When a substitutional F impurity at the O site next to a substitutional Ca impurity at the Hf site in monoclinic HfO2 in P2_1/c (charge -1, on the O site with 3 Hf at 2.04 to 2.14 Å, atom: F with 2 Hf at 2.09 to 2.21 Å, 1 Ca at 2.24 Å and 2 O at 2.47 to 2.62 Å, part of the defect) is calculated with HSE06 ΔSCF on r2SCAN geometries (remark: such values missed their lab check, which had only other elements), the core-level F 1s binding-energy shift (relative to F on O's site at charge +1) is -0.82 eV.